With r²SCAN+U, we obtain for UHgTl2Br6 (P1) a 5f-projected electron count per U site in the occupied bands of 2.8, a U 5f-band center vs. VBM (occupied states) of -0.76 eV, a 4p-projected electron count per Br site in the occupied bands of 5.3 and a Br 4p-band center vs. VBM (occupied states) of -1.88 eV. With DFT (r2SCAN), we obtain for Sn2AuPtLa (P2_1/m) a 5d-projected electron count per Au site in the occupied bands of 9.6, a gold 5d band centre (filled states only, Fermi level at zero) of -4.96 eV, a 5s-projected electron count per Sn site in the occupied bands of 1.4, a tin 5s band centre (filled states only, Fermi level at zero) of -7.89 eV, a 5p-projected electron count per Sn site in the occupied bands of 2.8 and a tin 5p band centre (filled states only, Fermi level at zero) of -3.33 eV. Calculations on Y6Sb3AsS2 (C2/m) with r²SCAN+rVV10 yield a 4d-projected electron count per Y site in the occupied bands of 2.0, a 5s-projected electron count per Sb site in the occupied bands of 1.5, an antimony 5s band centre (filled states only, Fermi level at zero) of -9.74 eV, a 5p-projected electron count per Sb site in the occupied bands of 3.9, an antimony 5p band centre (filled states only, Fermi level at zero) of -2.80 eV and a 4s-projected electron count per As site in the occupied bands of 1.5. With DFT (r2SCAN), we obtain for Al3TiSc4 (P4/mmm) a 3d-projected electron count per Sc site in the occupied bands of 1.9, a scandium 3d band centre (filled states only, Fermi level at zero) of -1.41 eV, a 3d-projected electron count per Ti site in the occupied bands of 2.9, a titanium 3d band centre (filled states only, Fermi level at zero) of -0.93 eV, a 3p-projected electron count per Al site in the occupied bands of 2.5 and an aluminum 3p band centre (filled states only, Fermi level at zero) of -2.16 eV. With r²SCAN+rVV10, we obtain for LaCsTeBr2 (Cmcm) a 5p-projected electron count per Cs site in the occupied bands of 6.0, a Cs 5p-band center vs. VBM (occupied states) of -7.21 eV, a 5d-projected electron count per La site in the occupied bands of 1.7, a 4f-projected electron count per La site in the occupied bands of 0.2, a La 4f-band center vs. VBM (occupied states) of -0.93 eV and a 5s-projected electron count per Te site in the occupied bands of 1.7. With DFT (r2SCAN), we obtain for WFe14Ge (Cmmm) a 4p-projected electron count per Ge site in the occupied bands of 3.4 and a germanium 4p band centre (filled states only, Fermi level at zero) of -4.69 eV. Calculations on Bi8Rh3Y4 (P-4m2) with r²SCAN+rVV10 yield a 4d-projected electron count per Y site in the occupied bands of 2.0, an yttrium 4d band centre (filled states only, Fermi level at zero) of -2.45 eV, a 4d-projected electron count per Rh site in the occupied bands of 8.5, a rhodium 4d band centre (filled states only, Fermi level at zero) of -2.55 eV, a 6s-projected electron count per Bi site in the occupied bands of 1.7 and a bismuth 6s band centre (filled states only, Fermi level at zero) of -11.13 eV. Calculations on MnV15 (Cmmm) with DFT (r2SCAN) yield a 3d-projected electron count per V site in the occupied bands of 4.0, a vanadium 3d band centre (filled states only, Fermi level at zero) of -1.39 eV, a 3d-projected electron count per Mn site in the occupied bands of 5.9 and a manganese 3d band centre (filled states only, Fermi level at zero) of -1.96 eV.